Simulation summary

Compound	Symmetry	Theory	V/N [Å³/atom]
BiMoN₃	Cmcm	WC	14.3
KHI₂	R-3m	r2SCAN+D3(BJ)	44.3